Calculated properties

Ca3Ga5 (space group Cmcm)
functional: r2SCAN meta-GGA
relative change in cell parameter a (%) for a relative volume change of 1%: 0.30
percent change in lattice parameter b per 1% change in volume: 0.35
percentage change in lattice constant c for a volume change of 1%: 0.35

Ta2S (space group Pbcm), for T = 300 K
functional: r2SCAN meta-GGA
third-order anharmonic force in classically sampled thermal configurations as a percent of the harmonic force: 13
four-phonon percentage of the total scattering rate of heat-carrying phonons: 3
percentage contribution of tunneling to thermal conductivity: 2

BaAgSeF (space group P4/nmm), Ba 3d core level, reference: barium, in space group 229
functional: r2SCAN meta-GGA
core-level binding energy referenced to the VBM: 779.85 eV
core-level shift: -0.65 eV
initial-state contribution to the core-level shift: -2.35 eV
core-hole screening contribution to the binding energy shift: 1.70 eV

AgGeTaO5 (space group C2/c)
functional: r2SCAN meta-GGA
hull distance: 9 meV/atom
atomisation energy per atom: 5.68 eV per atom
mass per unit volume: 6.97 g/cm³
DFT+SOC formation energy: -2.066 eV per atom

RbPd2O3 (space group R-3m), at 600 K
functional: r2SCAN meta-GGA
κ_L along a in a single 100 nm grain: 3.7 W m⁻¹ K⁻¹
κ_L ∥ b (within one 100 nm grain): 3.7 W m⁻¹ K⁻¹
lattice thermal conductivity along the c axis within a single 100 nm grain: 0.86 W m⁻¹ K⁻¹

TlCuHfS3 (space group Cmcm), at 300 K
functional: r2SCAN meta-GGA
median v_g (heat carriers, lowest-κ direction): 1.3 km s⁻¹
median phonon lifetime (heat-carrying modes, minimum-κ direction): 13 ps

CdAlBiTe (space group R3m)
functional: r2SCAN+rVV10
average volume per atom: 33.0 Å³/atom

PtSnSe4 (space group C2/m), for T = 300 K
functional: r2SCAN+rVV10
median group velocity v_g of the heat carriers in the direction of maximum thermal conductivity: 2.1 km s⁻¹
median phonon scattering time for heat-carrying modes in the direction of best heat conduction: 29 ps

AsOF (space group Cc)
functional: r2SCAN and r2SCAN+rVV10
static ε_r: 5.3

sulvanite-type Cu3NbSe4
functional: r2SCAN meta-GGA
remark: signs depend on the cell's orientation
d14: -5.6 pC/N

CuMnInSe3 (space group Cm), for T = 300 K
functional: r2SCAN+rVV10
50% quantile of the κ_L-weighted phonon frequency distribution: 28 cm⁻¹
90% quantile of the κ_L-weighted phonon frequency distribution: 64 cm⁻¹

YAl2N3 (space group Cmc21)
functional: r2SCAN meta-GGA
hull distance: 99 meV/atom
atomisation energy per atom: 5.92 eV per atom
mass per unit volume: 4.12 g/cm³

VO(SeO3) (space group P21/c), for T = 300 K
functional: r2SCAN+U
a-axis lattice thermal conductivity: 2.0 W m⁻¹ K⁻¹
κ_L along b: 4.0 W m⁻¹ K⁻¹
LTC along the c-axis: 4.9 W m⁻¹ K⁻¹

Na5WO4N (space group Cmc21)
functional: r2SCAN meta-GGA
remark: signs depend on the cell's orientation
d15: 3.8 pC/N
d24: -2.8 pC/N
d31: 2.1 pC/N
d32: 0.4 pC/N
d33: -2.7 pC/N

TeSe3O (space group P1)
functional: r2SCAN + spin-orbit coupling
remark: The undoped crystal's own electrons and holes change the coefficient by 10 μV/K or more up to 10¹⁸ per cm³ at 900 K, and the second set's often at heavier doping and lower temperature too. Those values hang on the gap, and on giving electrons and holes the same relaxation time. r2SCAN usually makes a gap too narrow. HSE06 gives these bands a gap of 1.70 eV
S (undoped, τ ∝ 1/DOS, 600 K): 748 μV K⁻¹
S (undoped, τ ∝ 1/DOS, 900 K): 500 μV K⁻¹

inverse spinel Mg2SnO4 (space group Imma)
functional: r2SCAN meta-GGA
Raman shift Δν̃ of the most intense peak: 656 cm⁻¹
percentage contribution of the strongest mode to the total integrated Raman intensity: 47
Raman scattering efficiency S of the strongest mode: 70 ×10⁻⁹ per cm per sr
Raman efficiency summed over all modes: 150 ×10⁻⁹ per cm per sr
mean optical dielectric constant: 3.24